Simulation summary

polar orthorhombic ZrO2 (space group Pca2_1) with 3.12% of the cations replaced by V and 1.56% of the anions replaced by N, stress-free, one quasi-random Zr31VO63N cell, single domain, axis 1 the long one and 3 along the polarization as counted from fluorite / DFT (PBEsol) (remark: not checked against measurements) / piezoelectric modulus d31: -4.0 pm/V / piezoelectric modulus d32: -3.5 pm/V / piezoelectric modulus d15: -4.7 pm/V / piezoelectric modulus d24: 9.7 pm/V
HfSiO4 (I41/amd), Ti on Hf's site next to a vacancy of O, charge +2, atom: O with 2 Si at 1.65 to 1.76 Å and 1 Hf at 2.29 Å, 4.2 Å from the defect / DFT (r2SCAN) / ground-state Bader charge of O: -1.61 e / change in O Bader charge relative to the perfect crystal: -0.13 e
gaseous Zr(OMe)4(OMe2), name: (dimethyl ether)tetramethoxozirconium / r²SCAN-D4//ωB97X-D3(BJ) (remark: not checked against measurements) / vertical ionization energy: 8.21 eV / IP_ad: 7.83 eV / EA_ad (anion is a loosely bound fragment complex): 1.27 eV / anion vertical detachment energy (anion consists of loosely bound fragments): 2.82 eV
a Si dangling bond (backed by three C) with N in place of the Si near the interface of SiO2 on 4H-SiC(11-20), 0.8 Å into the 4H-SiC from interface 2 / hybrid DFT (HSE06) (remark: one site in one model) / total spin magnetic moment (q = -1): 1 μB / nearest-neighbor distance of the N atom, to C, charge state -1: 1.479 angstrom / IAO charge of the N atom, charge state -1: -0.33 e / max. Hirshfeld spin per atom (N, q = -1): 0.51 μB
hydroxylated (0001) surface of hexagonal La2O3 with 10.0 OH groups per nm², surface O atom (bonded to 3 La, and to Al of the adsorbate; 0.3 Å below the adsorbate-free surface's top heavy atom; one of 2 alike) beside the adsorbed product of the step O-H* + O-AlEt2* → (O)2AlEt* + C2H6 (earlier: AlEt3 monomer binds at O-H and loses Et as C2H6), coverage 0.83 per nm² / r²SCAN on r²SCAN+rVV10 geometries (remark: one of several forms of this termination; the surface is metastable, as it has a lower form; the product may have lower forms) / Bader charge on O in the ground state: -1.52 e / max–min spread in initial-state O 1s chemical shifts among like atoms: 0.11 eV
Ir(111) (clean), band of the rock of CH3 bonded to C (mixed with the twist of CH2 bonded to C and Ir; the 3rd highest in wavenumber of 3 such; one mode per cell) at the reacting site after the step ZnEt* → Zn* + Et* (earlier: ZnEt2 dissociates at its bond to Et), 1.0 nm² cell / rev-vdW-DF2 (remark: not checked against measurements; the product may have lower forms) / out-of-plane IR intensity per cell: 0.0 km/mol
initial complex formed between AlH(CH3)(NH2) and NH3 in the gas phase before protolytic cleavage to AlH(NH2)2 and CH4, singlet / PBE0-D3(BJ)//ωB97X-D3(BJ) (remark: not checked against measurements) / ΔH(298 K) relative to separated reactants: -88.7 kJ/mol
amorphous ternary oxide containing gallium and zinc in a mole ratio of 1 to 5, O atom (bonded to 4 Zn; 3.90 Å from the defect) at interstitial H (charge -1; as H on metal; nearest metals Zn at 1.6 Å, Zn at 1.7 Å, Zn at 3.1 Å, Zn at 3.5 Å and Ga at 3.5 Å) / HSE06 on r²SCAN geometries (remark: such values missed their lab check; a learned potential made the glass; usually not the lowest form at this charge; includes a lasting rearrangement of the glass) / ¹⁷O quadrupolar coupling constant C_Q: -2.08 MHz
monoclinic ZrO2 (P2_1/c, #14), Si_Zr–v_O, charge +2, at a 4-fold site of O and a 3-fold site of O, C1 symmetry, local vibrational mode: the highest of 2, mainly a stretch of O-Si / DFT (r2SCAN) (remark: its lab check passed, but had no case like this; may lie within the host's longitudinal optical band) / wave number within the harmonic approximation: 848 1/cm / harmonic vibrational frequency with silicon-30 substituted for the defect's silicon-28 atom: 843 1/cm / harmonic vibrational frequency with ¹⁸O substituted for ¹⁶O at an O site 1.66 Å from the defect Si atom: 816 1/cm
reaction Ru(cod)(CO)3* + O* → Ru(CO)3* + cyclo[CH(O)CH2CH2CHCHCH2CH2CH]* on Ru(0001) precovered with 7.5 O per nm², 1.59 nm² cell, cod: 1,5-cyclooctadiene / harmonic transition-state theory on rev-vdW-DF2 (remark: this method missed its lab check on clean surfaces' barriers; a ligand is bound by another atom than usual; the barrier may be far too high, as the path may not begin at the reactant's lowest pose; the path's real top is probably higher; only an estimate, as no saddle converged; may be too fast, as any rise to the separated fragments isn't counted) / base-10 logarithm of the per-site forward rate constant in s⁻¹ at 200 °C and unit coverages: -24.6 / base-10 logarithm of the per-site forward rate constant in s⁻¹ at 300 °C and unit coverages: -17.5 / base-10 logarithm of the per-site forward rate constant in s⁻¹ at 400 °C and unit coverages: -12.6
4H-SiC, Al_Si–v_C, on the hexagonal site of C and the quasi-cubic site of Si, net spin 0 μB at charge +1 and 1 μB at charge 0, in a metastable form at charge +1 / DFT (r2SCAN) (remark: such barriers missed their lab check, and real ones can be far lower) / activation barrier for capture of an electron at charge +1, Marcus model: 0.26 eV / classical hole trapping barrier from configuration-coordinate potential energy curves, defect charge 0 before capture: 0.70 eV / activation barrier for capture of a hole at charge 0, Marcus model: 0.70 eV
cubic zinc-blende Zn0.67Mg0.33O with 4.17% of the cations substituted by Be, stress-free, one quasi-random Zn30Mg16Be2O48 cell / HSE06 on r²SCAN+rVV10 geometries (remark: not checked against measurements) / ΔE relative to wurtzite: 29.9 meV per formula unit
alpha-quartz SiO2, P_Si–H_i, net spin 1 μB at charge -1 and 0 μB at charge -2, in a metastable form at charge -1 / DD-r²SCAN (remark: one charge is never the lowest (negative U); the pair isn't bound at some charges; such values missed their lab check) / Franck–Condon relaxation energy in charge state -1 after a vertical transition from charge state -2: 1.78 eV / SHR in charge state -1, from the geometry of charge state -2: 55 / effective phonon energy at charge -1, -1/-2 configuration coordinate: 28 meV / Franck–Condon relaxation energy in charge state -2 after a vertical transition from charge state -1: 2.00 eV / SHR in charge state -2, from the geometry of charge state -1: 54 / effective phonon energy at charge -2, -1/-2 configuration coordinate: 33 meV
Au_n cluster (n = 3) adsorbed on a 1T-phase SnS2 monolayer, lowest form found, unreacted with the surface / r²SCAN+rVV10 (remark: this method missed its lab check; a much lower form may have been missed; the flat form may be barely stable, or a saddle) / E_form per atom (vs. bulk metal): 1.46 eV / energy released per atom on forming the adsorbed cluster from free gas-phase atoms (positive if exothermic): 2.36 eV
gaseous Ta(CF3)F4, name: tetrafluoro(trifluoromethyl)tantalum / binary-encounter-Bethe (BEB) theory on G0W0 levels//ωB97X-D3(BJ) (remark: not checked against measurements) / electron-impact TICS at 15 eV: 0.138 Å² / electron-impact TICS at 20 eV: 1.60 Å² / electron-impact TICS at 30 eV: 5.57 Å² / electron-impact TICS at 50 eV: 10.0 Å² / electron-impact TICS at 70 eV: 12.1 Å² / electron-impact TICS at 100 eV: 13.1 Å²
RhSi (Pnma, #62), Fe diffusion by exchange with a vacancy, on Rh's site, paired with a vacancy of Rh, axes b < a < c / PBEsol on r²SCAN geometries (remark: not checked against measurements) / Eb(solute–vacancy), with Eb > 0 for attraction: 0.09 eV
rutile GeO2 (P42/mnm) with a 6.25% Mo fraction on the Ge sublattice (2.2×10²¹ cm⁻³), periodic array of neutral dopants, at the undoped r2SCAN lattice, no spin-orbit coupling / TASK on r²SCAN geometries (remark: not checked against measurements) / mean energy of the minority-spin Mo d level in the conduction band above the valence band edge: 4.48 eV / minority-spin Mo d conduction-band level bottom above the VBM: 4.16 eV / E_top(Mo d, minority spin, in CB) − E_VBM: 4.90 eV / occupation of the minority-spin Mo d state in the CB: 0.0 % / Mo character of the minority-spin Mo d resonance in the conduction band: 78 %
bare W(110), Ti atom (in I3Ti; bonded to 3 I, and to 4 W of the surface) of reacted TiI4 (split into I3Ti (on W) and I (on W)), coverage 0.88 per nm² / PBEsol ΔSCF on r²SCAN+rVV10 geometries (remark: its lab check passed, but had no case like this; its calibration, in a metal, may not carry over; other products may be lower; less sure for a transition metal in a compound) / Ti 2p3/2 binding energy (referenced to the Fermi level, calibrated to one measured line): 454.07 eV
a-Sc2O3, one Kr atom, at one cell's lowest site, centred 0.98 Å from the nearest atom of the undisturbed glass, closest contact Kr to O 2.66 Å / PBE0-D3(BJ) on r²SCAN+rVV10 geometries (remark: not checked against measurements; a learned potential made the glass; bonds of the glass change) / insertion energy (from the gas phase, negative when bound): 2.53 eV
interstitial O near the interfaces of HfO2 on an interfacial SiO2 layer on Si(110), 4.0 Å into the amorphous HfO2 from interface 3, the second interface of SiO2 with HfO2, bonded to 2 Hf + 1 O at charge 0, bonded to 3 Hf at charge -2 / TASK (remark: one site in one model; one charge is only metastable; the defect moves or rebonds away from this site; its depth differs with its charge; the same calculation in HSE06 missed its lab check) / Et − Ev (0/-2), Si: -1.93 eV
reaction Al(Me-amd)I2* → Al(Me-amd)I* + I* on Al-terminated NiAl(100), Me-amd: N,N'-dimethylacetamidinate / RPBE//rev-vdW-DF2 (remark: a bond is so stretched that an adsorbate may be little more than its pieces; close to its periodic image, so may depend on the cell's size; no saddle was found on the path) / barrier along the proposed path, relative to the adsorbed reactant: 0.16 eV
(2×1)-reconstructed Ge(100) surface with each dimer capped by one OH and one H and all OH on the same side of the row, band of the umbrella of CH3 bonded to N (3 modes per cell) at the reacting site after the step O-H* + Hf(NEtMe)4 → O-Hf(NEtMe)3* + HNEtMe, 1.3 nm² cell / rev-vdW-DF2 (remark: not checked against measurements; the product may have lower forms) / out-of-plane IR intensity per cell: 0.3 km/mol
SiH2(NHtBu)2 adsorbed on a free monolayer of WSe2, coverage 0.66 per nm², intact / r²SCAN+rVV10 / shortest nonbonded H···Se distance between adsorbate H and surface Se: 2.85 angstrom
H-covered 2×2 GaN(0001) with adsorbed N adatoms, reaction Zn(C2H5)2(g) + H* → ZnC2H5* + C2H6(g) (exchange with a surface group; the molecule's C atom bonds to the surface group's H atom, and the rest of the molecule stays on the surface) at a surface N adatom, 1.05 nm² cell / rev-vdW-DF2//r²SCAN+rVV10 (remark: not checked against measurements) / adsorption energy before reaction (negative if bound): -0.49 eV / energy change on going from the separated reactants to the separated products: -0.87 eV / E_rxn with the gaseous product still adsorbed, relative to the separated reactants: -1.11 eV / energy needed to release the adsorbed product into the gas phase: 0.24 eV